Calculated properties

| crystal | symmetry | case | theory | remark | electron work function [eV] |
|---|---|---|---|---|---|
| L12 Ni3Fe(3 1 1) slab | Pm-3m, No. 221 | 4.2 Å thick film | HSE06 | doubtful: the run may have ended in a false, metastable or unconverged electronic or spin state | 4.4 |
| RhAuCu2 | P4/mmm | (110) surface, 3.9 Å film | HSE06 | doubtful: the k-mesh, or the interpolation on it, may be too coarse | 5.1 |
| vanadium (V) | - | (0001) thin film, roughly 11 angstroms thick | r²SCAN | - | 3.9 |
| Au3Sb2(0 1 0) slab | Pbam, No. 55 | 12.6 Å thick film | MVS | - | 4.6 |
| CoAu3Cu2Sn6 | C2/m | (100) surface, 13.0 Å film | r2SCAN+rVV10 | - | 4.8 |
| Zr2TiTe6 | - | neutral Ti-on-Zr antisite (Ti_Zr) in a sheet, supercell of 27 atoms | r2SCAN+SOC | - | 5.0 |
| Ta3Au(1 1 0) slab | P4/mmm, No. 123 | 4.8 Å thick film | mBEEF | - | 4.5 |
| MgZrSn | - | (001) thin film, roughly 8 angstroms thick, using the ordered phase's crystallographic axes, outermost tin atoms replaced by germanium | r²SCAN | - | 4.0 |
| ScAuCuGa(1 1 0) slab | F-43m, No. 216 | 8.9 Å thick film | HSE06 | - | 4.0 |
| Ir2PdSn4(10-11) slab | R-3m, No. 166 | 10.8 Å thick film | r²SCAN | - | 4.4 |
| CaScPt2Al(1 0 0) slab | I-4m2, No. 119 | 6.2 Å thick film | rev-vdW-DF2 | - | 3.6 |
| Sr3Ca4 | I4/mmm | (001) surface, 15.1 Å film | HSE06 | - | 2.6 |